Calculated properties

Hf2O8SiZr (#119) / DFT (PBE) (remark: doubtful) / hole effective mass (harmonic mean over directions): 3.040 m_0